Computed values

When σ-Ni2P2O7 (temperature: 300) is calculated with Boltzmann equation in the hybrid HSE06 (remark: without scattering by spins), the mean lattice thermal conductivity at 300 K by the Boltzmann equation in HSE06 is 2.64 W/(m K), the lattice thermal conductivity in its worst direction at 300 K by the Boltzmann equation in HSE06 is 2.30 W/(m K) and the ratio of the best direction's lattice thermal conductivity to the worst's at 300 K by the Boltzmann equation in HSE06 is 1.31.
We ran Boltzmann equation in the hybrid HSE06 on Cs2Pd3S4 (cesium palladium sulfide) (Fmmm) (temperature: 300) and found that its mean lattice thermal conductivity at 300 K by the Boltzmann equation in HSE06 is 2.68 W/(m K), its lattice thermal conductivity in its worst direction at 300 K by the Boltzmann equation in HSE06 is 0.22 W/(m K), its ratio of the best direction's lattice thermal conductivity to the worst's at 300 K by the Boltzmann equation in HSE06 is 19.07, its mean width of the phonons, as a share of their frequency, at 300 K by the Boltzmann equation in HSE06 is 1.76 % and its share of the lattice thermal conductivity that is tunnelling between modes at 300 K by the Boltzmann equation in HSE06 is 2.87 %.
We ran Boltzmann equation in the hybrid HSE06 on LiGe2N3 (Cmc2_1) (temperature: 300) and found that its mean lattice thermal conductivity at 300 K by the Boltzmann equation in HSE06 is 48.14 W/(m K), its lattice thermal conductivity in its worst direction at 300 K by the Boltzmann equation in HSE06 is 37.63 W/(m K), its ratio of the best direction's lattice thermal conductivity to the worst's at 300 K by the Boltzmann equation in HSE06 is 1.51, its mean width of the phonons, as a share of their frequency, at 300 K by the Boltzmann equation in HSE06 is 0.50 % and its share of the lattice thermal conductivity that is tunnelling between modes at 300 K by the Boltzmann equation in HSE06 is 0.00 %.
We ran Boltzmann equation in the hybrid HSE06 on La3GaO6 (lanthanum gallium oxide) (Cmc2_1) (temperature: 300) and found that its mean lattice thermal conductivity at 300 K by the Boltzmann equation in HSE06 is 2.73 W/(m K), its lattice thermal conductivity in its worst direction at 300 K by the Boltzmann equation in HSE06 is 2.04 W/(m K), its ratio of the best direction's lattice thermal conductivity to the worst's at 300 K by the Boltzmann equation in HSE06 is 1.74, its mean width of the phonons, as a share of their frequency, at 300 K by the Boltzmann equation in HSE06 is 2.80 % and its share of the lattice thermal conductivity that is tunnelling between modes at 300 K by the Boltzmann equation in HSE06 is 14.01 %.